At the LDA level, a sheet of GaIn5Se6 (#8) (2-layer slab) (remark: doubtful) shows a CBM depth below vacuum of 4.61 eV.

According to r2SCAN, a sheet of α-arsenic(III) telluride (#12) (2-layer slab) has a CBM depth below vacuum of 4.21 eV.

According to LDA, the (100) surface of ZnMgF4 (#113) (film 9.5 angstroms in thickness) has a CBM depth below vacuum of 5.06 eV.

At the PBEsol level, a sheet of BaFI shows a CBM depth below vacuum of 2.63 eV.